First-principles data

- conversion of [Zr(OH)<sub>2</sub>(H<sub>2</sub>O)<sub>6</sub>]²⁺ to [Zr(C<sub>6</sub>H<sub>5</sub>O<sub>3</sub>)(OH)(H<sub>2</sub>O)<sub>4</sub>]²⁺ in water with uptake of one C<sub>6</sub>H<sub>6</sub>O<sub>3</sub> and loss of 3 H<sub>2</sub>O, ligand, in any protonation state: maltolate: PBE0-D3(BJ)/SMD//B3LYP-D4 with no outer waters (remark: not checked against measurements, and ωB97M-V/SMD's mean absolute error on binding constants is 9.3 log units) log10 of the equilibrium constant at 25 °C 12.9
- reaction of aqueous MoO(OH)<sub>3</sub>(H<sub>2</sub>O) with H<sub>3</sub>PO<sub>4</sub> to form MoO(H<sub>2</sub>PO<sub>4</sub>)(OH)<sub>2</sub>(H<sub>2</sub>O)<sub>2</sub>, ligand, in any protonation state: phosphate: ωB97M-V/C-PCM//B3LYP-D4 with no outer waters (remark: not checked against measurements, and ωB97M-V/SMD's mean absolute error on binding constants is 9.3 log units) log10 of the equilibrium constant at 25 °C 5.5
- the aqueous equilibrium [Pt(NH3)(OH)4(H2O)] + NH3 ⇌ [Pt(NH3)2(OH)4] + H2O: r2SCAN-D4/SMD//B3LYP-D4 with 12 explicit outer waters (remark: not checked against measurements, and ωB97M-V/SMD's mean absolute error on binding constants is 2.5 log units) log10 of the equilibrium constant at 25 °C 8.9
- ligand substitution in aqueous medium ([Sb(H<sub>2</sub>PO<sub>4</sub>)(OH)<sub>2</sub>(H<sub>2</sub>O)<sub>2</sub>] + H<sub>3</sub>PO<sub>4</sub> ⇄ [Sb(H<sub>2</sub>PO<sub>4</sub>)<sub>2</sub>(OH)(H<sub>2</sub>O)] + 2 H<sub>2</sub>O), ligand, in any protonation state: phosphate: PBE0-D3(BJ)/SMD//B3LYP-D4 with 12 explicit outer waters (remark: not checked against measurements, and ωB97M-V/SMD's mean absolute error on binding constants is 2.5 log units) log10 of the equilibrium constant at 25 °C 2.1
- [NbO(C<sub>2</sub>H<sub>3</sub>O<sub>2</sub>)(OH)<sub>2</sub>(H<sub>2</sub>O)<sub>2</sub>](aq) + C<sub>2</sub>H<sub>4</sub>O<sub>2</sub>(aq) = [NbO(C<sub>2</sub>H<sub>3</sub>O<sub>2</sub>)(C<sub>2</sub>H<sub>4</sub>O<sub>2</sub>)(OH)<sub>2</sub>(H<sub>2</sub>O)](aq) + H<sub>2</sub>O, ligand, in any protonation state: acetate: r2SCAN-D4/SMD//B3LYP-D4 with no outer waters (remark: not checked against measurements, and ωB97M-V/SMD's mean absolute error on binding constants is 9.3 log units) log10 of the equilibrium constant at 25 °C -1.5
- conversion of [Hf(OH)<sub>2</sub>(H<sub>2</sub>O)<sub>6</sub>]²⁺ to [Hf(C<sub>3</sub>H<sub>4</sub>O<sub>3</sub>)(H<sub>2</sub>O)<sub>6</sub>]²⁺ in water with uptake of one C<sub>3</sub>H<sub>6</sub>O<sub>3</sub> and loss of 2 H<sub>2</sub>O, ligand, in any protonation state: L-lactate: ωB97M-V/C-PCM//B3LYP-D4 with no outer waters (remark: not checked against measurements, and ωB97M-V/SMD's mean absolute error on binding constants is 9.3 log units) log10 of the equilibrium constant at 25 °C 4.6
- aqueous 1:1 reaction between [Si(C<sub>2</sub>O<sub>4</sub>)<sub>2</sub>(OH)<sub>2</sub>]²⁻ and neutral C<sub>2</sub>H<sub>2</sub>O<sub>4</sub> yielding [Si(C<sub>2</sub>O<sub>4</sub>)<sub>3</sub>]²⁻ with loss of 2 H<sub>2</sub>O, ligand, in any protonation state: oxalate: r2SCAN-D4/SMD//B3LYP-D4 with 12 explicit outer waters (remark: not checked against measurements, and ωB97M-V/SMD's mean absolute error on binding constants is 2.5 log units) log10 of the equilibrium constant at 25 °C 0.9
- [RuO(OH)<sub>4</sub>](aq) + C<sub>3</sub>H<sub>4</sub>O<sub>4</sub>(aq) = [RuO<sub>2</sub>(C<sub>3</sub>H<sub>3</sub>O<sub>4</sub>)(OH)(H<sub>2</sub>O)](aq) + H<sub>2</sub>O, ligand, in any protonation state: malonate: ωB97M-V/SMD//B3LYP-D4 with no outer waters (remark: not checked against measurements, and ωB97M-V/SMD's mean absolute error on binding constants is 9.3 log units) log10 of the equilibrium constant at 25 °C -1.6, standard Gibbs energy of reaction at 25 °C 9.2 kJ/mol
- the aqueous equilibrium [Zr(C5H7O2)(OH)(H2O)4]²⁺ + C5H8O2 ⇌ [Zr(C5H7O2)2(H2O)4]²⁺ + H2O, ligand, in any protonation state: acetylacetonate: ωB97M-V/SMD//B3LYP-D4 with 12 explicit outer waters (remark: not checked against measurements, and ωB97M-V/SMD's mean absolute error on binding constants is 2.5 log units) log10 of the equilibrium constant at 25 °C 7.1, standard Gibbs energy of reaction at 25 °C -40.3 kJ/mol
- ligand substitution in aqueous medium ([Hf(OH)<sub>4</sub>(H<sub>2</sub>O)<sub>2</sub>] + C<sub>6</sub>H<sub>13</sub>NO<sub>4</sub> ⇄ [Hf(C<sub>6</sub>H<sub>10</sub>NO<sub>4</sub>)(OH)(H<sub>2</sub>O)<sub>2</sub>] + 3 H<sub>2</sub>O), ligand, in any protonation state: bicinate: PBE0-D3(BJ)/SMD//B3LYP-D4 with no outer waters (remark: not checked against measurements, and ωB97M-V/SMD's mean absolute error on binding constants is 9.3 log units) log10 of the equilibrium constant at 25 °C 7.9
- aqueous equilibrium [Ge(OH)<sub>5</sub>]⁻ + C<sub>2</sub>H<sub>4</sub>O<sub>3</sub> ⇌ [Ge(C<sub>2</sub>H<sub>2</sub>O<sub>3</sub>)(OH)<sub>3</sub>]⁻ + 2 H<sub>2</sub>O, ligand, in any protonation state: glycolate: r2SCAN-D4/SMD//B3LYP-D4 with no outer waters (remark: not checked against measurements, and ωB97M-V/SMD's mean absolute error on binding constants is 9.3 log units) log10 of the equilibrium constant at 25 °C 11.1
- [Sb(OH)<sub>6</sub>]⁻ + C<sub>2</sub>H<sub>4</sub>O<sub>2</sub> = [Sb(C<sub>2</sub>H<sub>3</sub>O<sub>2</sub>)(OH)<sub>5</sub>]⁻ + H<sub>2</sub>O (aqueous), ligand, in any protonation state: acetate: DLPNO-CCSD(T)/CBS//B3LYP-D4 plus ωB97M-V/SMD solvation with no outer waters (remark: not checked against measurements, and ωB97M-V/SMD's mean absolute error on binding constants is 9.3 log units) log10 of the equilibrium constant at 25 °C 0.8
- the aqueous equilibrium [Zr(OH)2(H2O)6]²⁺ + C6H5NO2 ⇌ [Zr(C6H4NO2)(OH)(H2O)5]²⁺ + 2 H2O, ligand, in any protonation state: picolinate: PBE0-D3(BJ)/SMD//B3LYP-D4 with no outer waters (remark: not checked against measurements, and ωB97M-V/SMD's mean absolute error on binding constants is 9.3 log units) log10 of the equilibrium constant at 25 °C 6.0
- [MoO(OH)<sub>3</sub>(H<sub>2</sub>O)](aq) + C<sub>2</sub>H<sub>8</sub>O<sub>7</sub>P<sub>2</sub>(aq) = [MoO(C<sub>2</sub>H<sub>6</sub>O<sub>7</sub>P<sub>2</sub>)(OH)(H<sub>2</sub>O)<sub>2</sub>](aq) + H<sub>2</sub>O, ligand, in any protonation state: 1-hydroxyethane-1,1-diphosphonate: ωB97M-V/SMD//B3LYP-D4 with 12 explicit outer waters (remark: not checked against measurements, and ωB97M-V/SMD's mean absolute error on binding constants is 2.5 log units) log10 of the equilibrium constant at 25 °C 7.4, standard Gibbs energy of reaction at 25 °C -42.1 kJ/mol
- ligand substitution in aqueous medium ([Hf(OH)<sub>4</sub>(H<sub>2</sub>O)<sub>2</sub>] + C<sub>5</sub>H<sub>9</sub>NO<sub>4</sub> ⇄ [Hf(C<sub>5</sub>H<sub>7</sub>NO<sub>4</sub>)(OH)<sub>2</sub>(H<sub>2</sub>O)<sub>2</sub>] + 2 H<sub>2</sub>O), ligand, in any protonation state: L-glutamate: r2SCAN-D4/SMD//B3LYP-D4 with 12 explicit outer waters (remark: not checked against measurements, and ωB97M-V/SMD's mean absolute error on binding constants is 2.5 log units) log10 of the equilibrium constant at 25 °C 5.2
- aqueous complex formation ([Hf(HPO<sub>4</sub>)(H<sub>2</sub>O)<sub>6</sub>]^2+ + H<sub>3</sub>PO<sub>4</sub> = [Hf(H<sub>2</sub>PO<sub>4</sub>)<sub>2</sub>(H<sub>2</sub>O)<sub>6</sub>]^2+), ligand, in any protonation state: phosphate: PBE0-D3(BJ)/SMD//B3LYP-D4 with no outer waters (remark: not checked against measurements, and ωB97M-V/SMD's mean absolute error on binding constants is 9.3 log units) log10 of the equilibrium constant at 25 °C 7.5